Computed values

r2SCAN predicts that BiAl₅P₄ [#4] has a calculated VBM–CBM gap of 1.90 eV.
r2SCAN+U gives Mg3Ti2O6 [C2/m] a crystal density of 3.95 g/cm^3 and a formation energy with respect to competing phases of 173 meV/atom.
r2SCAN predicts that a ZnHgAg₂Br₄(213) slab [#121] (remark: perhaps lowered by a distortion) has a specific surface energy of 0.03 J m-2.
r2SCAN gives a Be₄ZrC₃(101̄4) slab [#166] a work function Φ of 3.62 eV.
r2SCAN gives K₂Cd₄MnO₁₆ClH₈ [#2] a V/N of 12.8 Å³/atom.
r2SCAN predicts that a SnZn₄Ge₄As₆Te(331) slab [#216] has a specific surface energy of 0.70 J m-2.
r2SCAN predicts that a CdK₄AsP(110) slab [#11] has a specific surface energy of 0.21 J m-2.
r2SCAN predicts that Fe₄ZrMg [#216] has a crystal density of 6.52 g/cm^3, an E_coh per atom of 4.38 eV/atom and a DOS at the Fermi level of 1.089 per eV per atom.